crystal & space group & method & remark & top zone-centre optical mode [1/cm] \\
\hline
Ga$_{2}$N$_{4}$ScY & C2/m & MACE-MPA-0 (machine-learned potential) & without LO-TO splitting & 559 \\
LaOTi & P4/nmm & MACE-MPA-0 (machine-learned potential) & without LO-TO splitting & 273 \\